Formula	Space group	System	Method	Remark	Surface energy σ [J m-2]
Ca2N	R-3m	(11-20) surface, 8.9 Å film	PBEsol	-	0.90
CuPt-ordered InGaSb2	R3m	(11-20) surface, 4.5 Å film	PBE	-	0.31
CoGeNiSi	P21	(100) surface plane, 9.2-Å-thick slab	PBE	-	1.12
Cd2HgS2Te	P3m1	(11-20) surface plane, 6.4-Å-thick slab	PBE	doubtful: it includes the strain energy of another functional's geometry	0.22
AlCu	R-3m	(11-20) surface plane, 5.5-Å-thick slab	EAM (force field)	-	1.43
MgO2Zn	P3m1	(11-20) surface plane, 4.9-Å-thick slab	BLYP	doubtful: it includes the strain energy of another functional's geometry	1.07
Al3AsN2	P3m1	(11-20) surface plane, 4.9-Å-thick slab	PBE	doubtful: it includes the strain energy of another functional's geometry	0.75
PtRh	R-3m	(11-20) surface plane, 9.5-Å-thick slab	PBE	doubtful: it includes the strain energy of another functional's geometry	2.05
B2 MoW	Pm-3m	(110) surface plane, 17.8-Å-thick slab	PBEsol	-	3.35
chalcopyrite copper gallium selenide	I-42d	(110) surface plane, 7.9-Å-thick slab	PBE+D3(BJ)	doubtful: it includes the strain energy of another functional's geometry	0.59
Al4AsGaSb4	P1	(010) surface plane, 4.3-Å-thick slab	PET-OMat-S+D3(BJ) (machine-learned potential)	-	0.66
AlGaN2	P4/mmm	(110) surface plane, 6.2-Å-thick slab	LDA	doubtful: it includes the strain energy of another functional's geometry	1.57